{"compound": "α-cristobalite SiO2(101) with 4.9 single silanols per nm²", "system": "surface O atom (bonded to H and Si, and to Al of the adsorbate; 0.3 Å below the adsorbate-free surface's top heavy atom) beside intact adsorbed AlH3(NEtMe2), coverage 0.61 per nm²", "method": "HSE06 ΔSCF on r2SCAN+rVV10 geometries", "remark": "its lab check passed, but had no case like this", "O 1s BE (vs. E_vac of the adsorbate-free surface, one-point calibration to experiment) [eV]": 538.88, "O 1s chemical shift referenced to the substrate's own O 1s line [eV]": 0.93}
{"compound": "bare anatase TiO2(101)", "system": "surface O atom (bonded to O and 3 Ti; 0.5 Å below the adsorbate-free surface's top heavy atom; one of 2 alike) beside reacted F2 (split into 2 × F (on Ti)), coverage 0.86 per nm²", "method": "HSE06 ΔSCF on r2SCAN+rVV10 geometries", "remark": "its lab check passed, but had no case like this; other products may be lower; less sure, as electrons probably drifted into a level that the hole pulls down", "O 1s BE (vs. E_vac of the adsorbate-free surface, one-point calibration to experiment) [eV]": 538.15, "O 1s chemical shift referenced to the substrate's own O 1s line [eV]": 2.51}
{"compound": "bare amorphous InGaZnO4", "system": "surface O atom (bonded to 2 Ga, and to Cl of the adsorbate; 0.3 Å below the adsorbate-free surface's top heavy atom) beside intact adsorbed Cl2, coverage 0.86 per nm²", "method": "PBEsol ΔSCF on r2SCAN+rVV10 geometries", "remark": "its lab check passed, but had no case like this; one small patch, and a learned potential made the glass; partly dissociated, with a bond stretched by over 18%; at best metastable, as a reacted form is lower", "O 1s BE (vs. E_vac of the adsorbate-free surface, one-point calibration to experiment) [eV]": 537.23, "O 1s chemical shift referenced to the substrate's own O 1s line [eV]": 1.14}
{"compound": "hydroxylated α-Al2O3(0001), with 15.3 bridging OH per nm²", "system": "O atom (in a molecule with no bond to the surface; bonded to H and C; donating an H bond to O) of intact adsorbed HCOOH, coverage 0.73 per nm²", "method": "r2SCAN ΔSCF on r2SCAN+rVV10 geometries", "O 1s BE (vs. E_vac of the adsorbate-free surface, one-point calibration to experiment) [eV]": 537.79, "O 1s chemical shift referenced to the substrate's own O 1s line [eV]": 3.55, "O 1s initial-state shift vs. the substrate line [eV]": 2.63, "final-state (screening) contribution to the O 1s binding energy shift from the substrate line [eV]": 0.92}
{"compound": "clean Rh(111)", "system": "O atom (bonded to O, and to Rh of the surface; one of 2 alike) of intact adsorbed O3, coverage 1.01 × 10¹⁴ cm⁻²", "method": "r2SCAN ΔSCF on r2SCAN+rVV10 geometries", "remark": "at best metastable, as a reacted form is lower", "O 1s XPS peak position on a Fermi-referenced binding-energy scale calibrated with one measured line [eV]": 530.44}
{"compound": "bare RuAl(110) surface", "system": "O atom (bonded to C; one of 3 alike) of intact adsorbed dicobalt hexacarbonyl tert-butylacetylene, coverage 1.00 × 10¹⁴ cm⁻²", "method": "r2SCAN ΔSCF on r2SCAN+rVV10 geometries", "remark": "its lab check passed, but had no case like this; at best metastable, as a reacted form is lower", "O 1s XPS peak position on a Fermi-referenced binding-energy scale calibrated with one measured line [eV]": 532.84}
{"compound": "hydroxylated m-HfO₂(1̄11) with terminal and bridging OH coverages of 2.3 and 2.3 nm⁻²", "system": "surface O atom (bonded to 2 H and Hf; donating an H bond to O; 0.4 Å above the adsorbate-free surface's top heavy atom) beside intact adsorbed hexafluoroacetylacetone (enol), coverage 0.76 × 10¹⁴ cm⁻²", "method": "HSE06 ΔSCF on r2SCAN+rVV10 geometries", "remark": "its lab check passed, but had no case like this; at best metastable, as a reacted form is lower; a bond of the surface opens", "O 1s BE (vs. E_vac of the adsorbate-free surface, one-point calibration to experiment) [eV]": 538.57, "O 1s chemical shift referenced to the substrate's own O 1s line [eV]": 3.37}
{"compound": "O-covered Ir(111) (0.25 ML, fcc sites, 2×2)", "system": "surface O atom (bonded to 2 Si of the adsorbate; 1.3 Å above the adsorbate-free surface's top heavy atom) beside reacted Si2H6 (split into HOSi (with O from the slab, on Ir), 4 × H (on Ir) and SiH (on Ir and O)), coverage 0.98 × 10¹⁴ cm⁻²", "method": "PBEsol ΔSCF on r2SCAN+rVV10 geometries", "remark": "its lab check passed, but had no case like this; other products may be lower", "O 1s XPS peak position on a Fermi-referenced binding-energy scale calibrated with one measured line [eV]": 530.86}
{"compound": "Si(111), with one H on each top Si atom", "system": "O atom (in ClMoO2; bonded to Mo; one of 2 alike) of the adsorbed product of the step Si-H* + MoO2Cl2 → Si-MoO2Cl* + HCl, coverage 0.87 per nm²", "method": "r2SCAN ΔSCF on r2SCAN+rVV10 geometries", "remark": "its lab check passed, but had no case like this; the product may have lower forms; less sure, as electrons probably drifted into a level that the hole pulls down", "O 1s BE (vs. E_vac of the adsorbate-free surface, one-point calibration to experiment) [eV]": 535.26}
{"compound": "m-HfO₂(010) with TiN(001) top and bottom electrodes and 3.7 additional O atoms per nm²", "system": "O atom (bonded to 1 Ti at 1.77 Å and 1 Hf at 1.93 Å with an angle of 145°; 2.9 Å from the defect's centre; 1.8 Å into the monoclinic HfO2(010) from the electrode's outer plane) at Al on Hf's site (3.3 Å into the monoclinic HfO2(010) from the electrode's outer plane) in a stack", "method": "PBEsol ΔSCF on r2SCAN geometries", "remark": "atoms' shifts narrowly missed their lab check; one small model of the interface; the oxide's binding energies are probably too high", "Fermi-level-referenced O 1s binding energy (calibrated with one measured line) [eV]": 529.79}
{"compound": "monoclinic HfO2(010) between W(110) electrodes", "system": "O atom (bonded to 1 W at 1.97 Å and 2 Hf at 2.02 to 2.07 Å; 2.0 Å into the monoclinic HfO2(010) from the electrode's outer plane) in a stack", "method": "LAK ΔSCF on r2SCAN geometries", "remark": "atoms' shifts narrowly missed their lab check; one small model of the interface; the oxide's binding energies are probably too high", "Fermi-level-referenced O 1s binding energy (calibrated with one measured line) [eV]": 530.36}
{"compound": "bare Mo(110)", "system": "O atom (bonded to C and Hf, and to Mo of the surface; one of 3 alike) of intact adsorbed Hf(OMe)4, coverage 0.89 per nm²", "method": "PBEsol ΔSCF on r2SCAN+rVV10 geometries", "remark": "its lab check passed, but had no case like this", "O 1s XPS peak position on a Fermi-referenced binding-energy scale calibrated with one measured line [eV]": 531.69}
{"compound": "hydroxylated monoclinic ZrO₂(1̄11) surface (4.5 bridging OH/nm²)", "system": "O atom (bonded to H and C, and to Zr of the surface; donating an H bond to O) of intact adsorbed EtOH, coverage 0.75 × 10¹⁴ cm⁻²", "method": "PBEsol ΔSCF on r2SCAN+rVV10 geometries", "remark": "its lab check passed, but had no case like this; a bond of the surface opens", "O 1s BE (vs. E_vac of the adsorbate-free surface, one-point calibration to experiment) [eV]": 537.24, "O 1s chemical shift referenced to the substrate's own O 1s line [eV]": 2.41}
{"compound": "clean In₂O₃(111) (bixbyite, space group Ia-3)", "system": "O atom (in C2H3O2; bonded to C, and to In of the surface; one of 2 alike) of reacted acetic acid (split into C2H3O2 (on In) and H (on O)), coverage 0.56 × 10¹⁴ cm⁻²", "method": "PBEsol ΔSCF on r2SCAN+rVV10 geometries", "remark": "other products may be lower", "O 1s BE (vs. E_vac of the adsorbate-free surface, one-point calibration to experiment) [eV]": 537.04, "O 1s chemical shift referenced to the substrate's own O 1s line [eV]": 1.94}
{"compound": "Ru(0001), with a quarter layer of O in hcp hollows (2×2)", "system": "O atom (bonded to C and Al, and to Ru of the surface) of intact adsorbed AlMe2(OiPr), coverage 0.99 per nm²", "method": "r2SCAN ΔSCF on r2SCAN+rVV10 geometries", "remark": "its lab check passed, but had no case like this", "O 1s XPS peak position on a Fermi-referenced binding-energy scale calibrated with one measured line [eV]": 530.72}
{"compound": "amorphous Al2O3 between TiN(001) electrodes with 5.2 more O per nm²", "system": "O atom (bonded to 2 Al at 1.78 to 1.80 Å and 1 Ti at 2.03 Å; 3.0 Å from the defect's centre; 2.1 Å into the amorphous Al2O3 from the electrode's outer plane) at an N vacancy (in the electrode's outer plane) in a stack", "method": "r2SCAN ΔSCF", "remark": "atoms' shifts narrowly missed their lab check; one small model of the interface; the stack has a lower, rebuilt form; includes a wider rearrangement of the stack; atoms move off their sites; the oxide's binding energies are probably too high", "Fermi-level-referenced O 1s binding energy (calibrated with one measured line) [eV]": 531.15}